Computed values

compound; system; method; remark; result
amorphous gallium-zinc oxide (2:1 Ga:Zn); "Ga atom (bonded to 4 O; 2.95 Å from the defect) at an O vacancy holding one H (charge -1; as H on metal; the missing O was bonded to 2 Ga and 1 Zn; nearest metals Ga at 1.4 Å, Zn at 1.8 Å, Ga at 2.2 Å, Ga at 3.1 Å and Ga at 3.2 Å)"; HSE06 on r²SCAN geometries; "such values missed their lab check; a learned potential made the glass; metals trap two of the electrons"; NQCC C_Q for Ga-71 21.4 MHz
a 6-atom Ni cluster on monolayer MoTe2; lowest flat-lying form; r²SCAN+rVV10; "an atom lies within the surface; the flat form isn't level"; "smallest Ni-Ni separation within the cluster 2.20 Å; shortest interatomic distance to Mo in the surface 2.38 Å; net Bader charge of the cluster -0.21 e; net Hirshfeld spin moment of the cluster 2.2 μB; binding energy of the cluster to the surface, relative to the free cluster in the same frozen geometry (positive if bound) 6.61 eV"
Al diffusion along the (10-13)[1-210] symmetric tilt grain boundary in hcp Ru; -; r2SCAN; this method missed its lab check; segregation energy from the Ru lattice interior, most stable bulk site as reference (negative = stable segregation) -0.51 eV
pristine Co(0001); "surface Co atom (bonded to 9 Co, and to Ru of the adsorbate; 0.1 Å above the adsorbate-free surface's top heavy atom; one of 2 alike) beside intact adsorbed (benzene)(1,3-cyclohexadiene)ruthenium, adsorbed at a surface density of 1.19 × 10¹⁴ per cm²"; r²SCAN ΔSCF on r²SCAN+rVV10 geometries; "its lab check passed, but had no case like this; partly dissociated, with a bond stretched by over 18%; about the mean of a spin-split line"; "XPS chemical shift of Co 2p3/2 from the substrate component -0.08 eV; Co 2p3/2 CLS in the initial-state approximation, relative to the substrate peak -0.07 eV; final-state (screening) contribution to the Co 2p3/2 binding energy shift from the substrate line -0.01 eV"